Q: What does PBEsol give for a neutral S interstitial in Sn6S3SeTe2 in P-1 (24-atom cell, from the pure elements)?
A: The formation energy is 1.6 eV.

Q: What does rVV10 give for a neutral tungsten vacancy in Mo1 Te4 W1 in #187 (24-atom cell, from the pure elements)?
A: The formation energy is 2.0 eV.

Task: estimate the rVV10 result for a neutral tellurium vacancy (site 2 of 6) in Mo2 Se1 Te3 in #156 (36-atom cell, from the pure elements).
Answer: formation energy 1.8 eV

Q: What does PBE+D3(BJ) give for a neutral sulfur vacancy (site 3 of 4) in Nb3 S8 Sn1 in #44 (24-atom cell, from the pure elements)?
A: The formation energy is 2.7 eV.